Calculated properties

| Compound | Symmetry | Theory | CBM effective mass [m_0] |
|---|---|---|---|
| Sr2PbSnO6 | #14 | r2SCAN | 0.49 |
| Mg2Cd3STe4 | #44 | OFR2 | 0.14 |